DFT results

## amorphous Ga₂O₃, Ga atom (bonded to 4 O; to 5 O without the defect; 2.19 Å from the defect) at an O vacancy holding two H (charge 0; as two H on metals; the missing O was bonded to 3 Ga; nearest metals Ga at 1.9 Å, Ga at 2.2 Å, Ga at 2.6 Å, Ga at 2.7 Å and Ga at 2.9 Å)
HSE06 on r²SCAN geometries results
remark: such values missed their lab check; a learned potential made the glass
C_Q (e²qQ/h) of ⁷¹Ga: 29.1 MHz

## amorphous In-Ga mixed oxide with a molar In-to-Ga ratio of 2:1, Ga atom (bonded to 4 O at 1.82 to 2.00 Å), undefected host, quenched structure no. 6
HSE06 on r²SCAN geometries results
remark: such values missed their lab check; a learned potential made the glass
C_Q (e²qQ/h) of ⁷¹Ga: -33.3 MHz

## amorphous mixed oxide of indium, gallium and zinc in the atomic proportions 2:1:2, Ga atom (bonded to 4 O at 1.84 to 1.93 Å), undefected host, quenched structure no. 5
HSE06 on r²SCAN geometries results
remark: such values missed their lab check; a learned potential made the glass
C_Q (e²qQ/h) of ⁷¹Ga: 17.9 MHz

## amorphous mixed oxide of indium, gallium and zinc in the atomic proportions 3:2:1, Ga atom (bonded to 5 O at 1.84 to 2.19 Å), undefected host, quenched structure no. 7
r2SCAN results
remark: such values missed their lab check; a learned potential made the glass; the sign means little, as η is near 1
C_Q (e²qQ/h) of ⁷¹Ga: -17.5 MHz
electric-field-gradient (EFG) asymmetry η: 0.92

## amorphous Ga-Zn mixed oxide with a molar Ga-to-Zn ratio of 1:1, Ga atom (bonded to 4 O; 3.00 Å from the defect) at interstitial H (charge -1; as H on metal; nearest metals Zn at 1.7 Å, Zn at 1.7 Å, Ga at 2.6 Å, Ga at 3.0 Å and Zn at 3.4 Å)
HSE06 on r²SCAN geometries results
remark: such values missed their lab check; a learned potential made the glass; the structure isn't a minimum in HSE06; usually not the lowest form at this charge
C_Q (e²qQ/h) of ⁷¹Ga: -24.9 MHz

## amorphous InGaZnO₄ cooled from the melt at 3 K/ps, Ga atom (bonded to 5 O; 2.48 Å from the defect) at interstitial H (charge +1; as a hydroxyl; nearest metals Ga at 2.5 Å, In at 2.7 Å, Ga at 2.9 Å, In at 3.1 Å and Zn at 3.1 Å)
r2SCAN results
remark: such values missed their lab check; a learned potential made the glass
C_Q (e²qQ/h) of ⁷¹Ga: 11.1 MHz
electric-field-gradient (EFG) asymmetry η: 0.46

## amorphous In-Ga-Zn oxide (In:Ga:Zn = 1:3:2), Ga atom (bonded to 4 O; 3.52 Å from the defect) at interstitial H (charge -1; as H on metal; nearest metals Ga at 1.8 Å, Zn at 1.8 Å, Zn at 2.8 Å, In at 2.9 Å and Ga at 3.1 Å)
LAK on r²SCAN geometries results
remark: such values missed their lab check; a learned potential made the glass; usually not the lowest form at this charge
C_Q (e²qQ/h) of ⁷¹Ga: -13.3 MHz

## amorphous mixed oxide of indium, gallium and zinc in the atomic proportions 3:1:1, Ga atom (bonded to 5 O at 1.89 to 2.08 Å), undefected host, quenched structure no. 7
r2SCAN results
remark: such values missed their lab check; a learned potential made the glass
C_Q (e²qQ/h) of ⁷¹Ga: 8.8 MHz
electric-field-gradient (EFG) asymmetry η: 0.58

## amorphous mixed oxide of indium, gallium and zinc in the atomic proportions 1:4:1, Ga atom (bonded to 4 O at 1.79 to 1.87 Å), undefected host, quenched structure no. 4
r2SCAN results
remark: such values missed their lab check; a learned potential made the glass
C_Q (e²qQ/h) of ⁷¹Ga: -17.9 MHz
electric-field-gradient (EFG) asymmetry η: 0.56

## amorphous Ga-Zn mixed oxide with a molar Ga-to-Zn ratio of 5:1, Ga atom (bonded to 4 O; 3.15 Å from the defect) at interstitial H (charge +1; as a hydroxyl; nearest metals Ga at 2.3 Å, Ga at 2.4 Å, Ga at 2.7 Å, Ga at 2.9 Å and Ga at 3.1 Å)
r2SCAN results
remark: such values missed their lab check; a learned potential made the glass
C_Q (e²qQ/h) of ⁷¹Ga: 17.4 MHz
electric-field-gradient (EFG) asymmetry η: 0.84

## amorphous In-Ga mixed oxide with a molar In-to-Ga ratio of 1:5, Ga atom (with a share of the trapped electrons; neighbours O at 1.85, 1.92 and 1.94 Å; nearest metal Ga at 2.47 Å; 3.11 Å from the defect) at interstitial H (charge -1; as a hydroxyl; nearest metals Ga at 2.6 Å, In at 2.7 Å, Ga at 2.8 Å, Ga at 3.1 Å and Ga at 3.2 Å)
HSE06 on r²SCAN geometries results
remark: such values missed their lab check; a learned potential made the glass; metals trap two of the electrons, and in HSE06 such forms are almost never as stable as charge +1; includes a lasting rearrangement of the glass
C_Q (e²qQ/h) of ⁷¹Ga: -28.1 MHz
electric-field-gradient (EFG) asymmetry η: 0.37

## amorphous In-Ga-Zn oxide (In:Ga:Zn = 1:1:4), Ga atom (bonded to 4 O; 3.08 Å from the defect) at an O vacancy holding two H (charge 0; as two H on metals; the missing O was bonded to 2 In and 2 Zn; nearest metals In at 2.0 Å, Zn at 2.1 Å, Zn at 2.2 Å, In at 2.9 Å and Ga at 3.1 Å)
r2SCAN results
remark: such values missed their lab check; a learned potential made the glass
C_Q (e²qQ/h) of ⁷¹Ga: 20.1 MHz
electric-field-gradient (EFG) asymmetry η: 0.26